Ga₂Al₂Sb₂O₉ (Pbam, No. 55), T = 300 K by DFT (r2SCAN) -> wavenumber below which modes carry 50% of the heat in a polycrystal with 100 nm grains 98 cm-1
Gd₃Ga₅O₁₂ garnet, T = 600 K by DFT (r2SCAN) -> wavenumber below which modes carry 50% of the heat in a polycrystal with 100 nm grains 49 cm-1, wavenumber below which modes carry 90% of the heat in a polycrystal with 100 nm grains 151 cm-1
CaH₄C₄O₆ (C222₁, No. 20), T = 300 K by DFT (r2SCAN) -> wavenumber below which modes carry 90% of the heat in a polycrystal with 100 nm grains 208 cm-1
LiAlB₁₄ (Imma, No. 74), T = 600 K by DFT (r2SCAN) -> wavenumber below which modes carry 50% of the heat in a polycrystal with 100 nm grains 403 cm-1
RbLu(SO4)2 (P2/c), at 600 K by DFT (r2SCAN) -> wavenumber below which modes carry 90% of the heat in a polycrystal with 100 nm grains 1149 cm-1
O-form P₂O₅, T = 600 K by DFT (r2SCAN) -> wavenumber below which modes carry 90% of the heat in a polycrystal with 100 nm grains 537 cm-1
Na2BO2(OH) (Pnma), at 300 K by DFT (r2SCAN) -> wavenumber below which modes carry 90% of the heat in a polycrystal with 100 nm grains 239 cm-1
argentojarosite (AgFe₃(SO₄)₂(OH)₆), T = 300 K by r²SCAN+U -> wavenumber below which modes carry 50% of the heat in a polycrystal with 100 nm grains 93 cm-1, wavenumber below which modes carry 90% of the heat in a polycrystal with 100 nm grains 375 cm-1
Ba₂LaRuO₆ (R3̄, No. 148), T = 300 K by DFT (r2SCAN) -> wavenumber below which modes carry 50% of the heat in a polycrystal with 100 nm grains 118 cm-1, wavenumber below which modes carry 90% of the heat in a polycrystal with 100 nm grains 343 cm-1
quadruple perovskite CaCu₃Mn₄O₁₂ (Im3̄, No. 204), T = 300 K by r²SCAN+U -> wavenumber below which modes carry 50% of the heat in a polycrystal with 100 nm grains 122 cm-1, wavenumber below which modes carry 90% of the heat in a polycrystal with 100 nm grains 301 cm-1
SrMo₃O₆(PO₄)₂ (P2₁/m, No. 11), T = 600 K by r²SCAN+U -> wavenumber below which modes carry 50% of the heat in a polycrystal with 100 nm grains 65 cm-1, wavenumber below which modes carry 90% of the heat in a polycrystal with 100 nm grains 534 cm-1
c-Zr₃N₄ (I4̄3d, No. 220), T = 300 K by DFT (r2SCAN) -> wavenumber below which modes carry 50% of the heat in a polycrystal with 100 nm grains 120 cm-1, wavenumber below which modes carry 90% of the heat in a polycrystal with 100 nm grains 289 cm-1